{"compound": "O-vacancy defect in a-Al-Sn-Zn-O of metal composition Al:Sn:Zn = 1:2:4 (atomic)", "system": "mean of the values at the individual sites", "method": "HISS", "remark": "a learned potential made the glass; leaves out levels buried in the valence band, so may be too shallow", "filled Kohn-Sham defect level relative to the conduction band minimum (charge 0) [eV]": -2.00}